compound  space group  case  theory  remark  result  experiment
Ni2Br3Cl  P1  -  r2SCAN+rVV10  -  cell volume per atom 22.8 Å³/atom  -
Rb<sub>4</sub>SSe  R-3m  -  PBEsol+D3  doubtful  hole eff. mass (directional harmonic avg.) 3.004 m₀  -
SnNbS<sub>3</sub>Se  P3m1  -  r2SCAN-L  -  near-Fermi-level density of states (DOS, window half-width ≈ 0.4 eV) 0.351 states/eV per atom  -
Mo2As2P  Cm  -  r2SCAN-L  -  near-Fermi-level density of states (DOS, window half-width ≈ 0.4 eV) 0.425 states/eV per atom  -
Nb3PtS8  P-3m1  -  HSE06+D3(BJ)  doubtful: the cell and its end members may not have kept one structure  E<sub>mix</sub> (ref. PtS<sub>2</sub> and NbS<sub>2</sub>, both P-3m1) 122.2 meV per atom  -
NiTiHfSi<sub>2</sub>  I-4m2  substitutional Sc on the Hf site, substitution level 1/5  PET-OMAD-S+D3(BJ) (machine-learned potential)  -  ΔE<sub>sub</sub> -0.32 eV  -
Sr2Ag6Sn  -  (10-10) film, about 10 Å thick (on the ordered crystal's own axes)  r2SCAN  -  near-Fermi-level density of states (DOS, window half-width ≈ 0.2 eV) 0.415 states/eV per atom  -
AlCuAgTi  F-43m  -  r2SCAN  -  near-Fermi-level density of states (DOS, window half-width ≈ 0.4 eV) 0.509 states/eV per atom  -
SnRhCuSe<sub>4</sub>  Imma  substitutional Ti on the Rh site, substitution level 1/4  r2SCAN  doubtful: the moment doesn't fit the electron count, so bands are partly filled on this k-mesh  computed maximum gap around the Fermi energy 0.253 eV; computed HOMO-LUMO energy gap ΔE<sub>HL</sub> 0.000 eV  -
Mg4IrRhSn2  P-6m2  Ni substituting for Rh, 1 in 4  r2SCAN  doubtful  ΔE<sub>sub</sub> 0.75 eV  -
InNbO4  P2/c  Bi substituting for In, 1 in 4  HSE06  -  unit-cell parameter a 4.925 Å; length of lattice vector b 5.817 Å; c-axis length 5.194 Å; average distance from the dopant site to its 6 nearest neighbors 2.316 Å; lattice volume change on a per-atom basis 3.191 %  -
β-molybdenum monoboride  -  substitutional Au on the Mo site, 7.14% Au-doped  AM05  -  near-Fermi-level density of states (DOS, window half-width ≈ 0.4 eV) 0.437 states/eV per atom  -
Sn<sub>5</sub>SSe<sub>4</sub>(100) surface  I4/mmm  thickness t = 8.4 Å  HSE06  -  E<sub>vac</sub> − E<sub>CBM</sub> 3.70 eV  -
Zn2TiSnO6  R3  -  rigid-ion Morse (force field)  -  Θ<sub>D</sub> (elastic) 610.5 K  -
Ga<sub>3</sub>La<sub>3</sub>Ge(010) surface  Imm2  thickness t = 8.8 Å  HSE06  -  near-Fermi-level density of states (DOS, window half-width ≈ 0.2 eV) 0.608 states/eV per atom  -
Ni<sub>2</sub>Zr<sub>2</sub>Sb  -  (100) surface slab, thickness ≈ 10 Å, indices referred to the ordered cell  HSE06  -  near-Fermi-level density of states (DOS, window half-width ≈ 0.2 eV) 0.423 states/eV per atom  -
Bi<sub>2</sub>Ca<sub>2</sub>KCs  P4mm  -  r2SCAN  -  incompressibility 17 GPa  -
GaInBa<sub>2</sub>O<sub>5</sub>  Ima2  substitutional Cd on the Ga site, substitution level 1/4  HSE06  doubtful: it includes the strain energy of another functional's geometry  ΔE<sub>sub</sub> 4.98 eV  -
Ni<sub>4</sub>SrO<sub>8</sub>  R-3m  substitutional Be on the O site (site 1 of 2), substitution level 1/16  PBEsol  -  average distance from the dopant site to its 3 nearest neighbors 1.542 Å; lattice volume change on a per-atom basis 1.383 %  -
BaLaCuS2Se  Cmcm  neutral Se-on-S antisite, 36-atom cell, from the pure elements  r2SCAN+D3(BJ)  -  defect formation enthalpy ΔH<sub>f</sub> 0.34 eV  -
Ta4W3Mo  Pmmm  neutral W vacancy (site 2 of 2), 32-atom cell, from the pure elements  HSE06  doubtful: it includes the strain energy of another functional's geometry  defect formation enthalpy ΔH<sub>f</sub> 3.57 eV  -
Au4InBiSb2  I4/mmm  neutral In-on-Bi antisite, 32-atom cell, from the pure elements  LDA  doubtful: it includes the strain energy of another functional's geometry  defect formation enthalpy ΔH<sub>f</sub> -0.33 eV  -
In<sub>2</sub>CuCo  P4/mmm  neutral Co vacancy, 32-atom supercell  r2SCAN+rVV10  -  near-Fermi-level density of states (DOS, window half-width ≈ 0.4 eV) 0.359 states/eV per atom; spin polarization ratio near the Fermi energy -3.89 %; maximum site-projected spin moment 1.364 μB  -
lithium thiophosphate  I-42m  -  HSE06  doubtful: it includes the strain energy of another functional's geometry  ΔH<sub>f</sub> -1.02 eV/atom  -
copper indium sulfide(11-20) surface  R3m  thickness t = 5.8 Å  r2SCAN  -  computed min. direct gap 0.406 eV  bulk CuInS2 (chalcopyrite, I-42d): band gap 1.5 eV
H2P2ZrO6  P-3  sheet, 2 layers  HSE06+D3  -  computed min. direct gap 6.259 eV; hole eff. mass (directional harmonic avg.) 1.489 m₀  -
Ca2Pt3NiSi4  P-4m2  -  r2SCAN+SOC  -  near-Fermi-level density of states (DOS, window half-width ≈ 0.4 eV) 0.452 states/eV per atom  -
Ga<sub>6</sub>PAs<sub>5</sub>  R3  neutral P-on-As antisite (site 1 of 3), 24-atom supercell  r2SCANh  -  computed maximum gap around the Fermi energy 1.653 eV; computed HOMO-LUMO energy gap ΔE<sub>HL</sub> 1.653 eV  -
CuPd<sub>8</sub>(110) surface  I4/mmm  thickness t = 11.5 Å  PBEsol  -  surface energy γ 1.89 J/m²  -
BiCuCa(10-10) surface  P6<sub>3</sub>mc  thickness t = 15.9 Å  HSE06  -  ionization potential 4.10 eV  -
ZrHf<sub>2</sub>N(100) surface  Cmmm  thickness t = 7.2 Å  PBEsol  -  work function Φ 3.96 eV  -
GaAlRb<sub>2</sub>Se<sub>3</sub>S  P1  -  PET-MAD-S 1.6 (machine-learned potential)  -  ΔH<sub>f</sub> -1.28 eV/atom  -